SrPd2As2 [I4/mmm, tetragonal] by r2SCAN+rVV10 -> formation energy -0.85 eV atom⁻¹
CaNi2As2 [I4/mmm] by r2SCAN -> formation energy -0.73 eV atom⁻¹
Hg2Mo2O7 [P-1, triclinic] by r2SCAN -> formation energy -1.64 eV atom⁻¹
ZrTa2C3 [P-3m1] by r2SCAN -> formation energy -0.83 eV atom⁻¹
RbSc2F7 [Cmmm] by r2SCAN -> formation energy -4.06 eV atom⁻¹
CaZnSi2O6 clinopyroxene by r2SCAN -> formation energy -2.87 eV atom⁻¹
NdFeSi [P4/nmm] by PBEsol -> formation energy -0.62 eV atom⁻¹
ScRhGe [P-62m, hexagonal] by r2SCAN+rVV10 -> formation energy -1.07 eV atom⁻¹
Sr4RhSbO8 [Cmmm], no spin by r2SCAN -> formation energy -2.41 eV atom⁻¹
CrO(PO4) [Pnma] by HSE06+D3 -> formation energy -1.95 eV atom⁻¹
CsLuCdTe3 [Cmcm, orthorhombic] by HSE06 -> formation energy -1.23 eV atom⁻¹
Nb3Co4B7 [Cmcm] by r2SCAN+rVV10 -> formation energy -0.58 eV atom⁻¹
La2OsB10 [Pbam, orthorhombic] by r2SCAN -> formation energy -0.61 eV atom⁻¹
Zn2Cr3O8 [P63mc] by HSE06 -> formation energy -1.78 eV atom⁻¹
Co4InGe3 [R3, rhombohedral] by r2SCAN -> formation energy 0.06 eV atom⁻¹
TaAu4 [I4/mmm, tetragonal] by PBEsol -> formation energy -0.08 eV atom⁻¹